Simulation summary

Al<sub>2</sub>Ga<sub>9</sub>Y<sub>3</sub> (space group Immm) was studied in r²SCAN, where its C11 equals 131 GPa, its C12 equals 61.1 GPa, its C13 equals 61.7 GPa, its C22 equals 119 GPa, its C23 equals 54.7 GPa and its C33 equals 110 GPa.
Pb2O3 (space group P21/c) was studied in r²SCAN, where its C46 equals 4.1 GPa.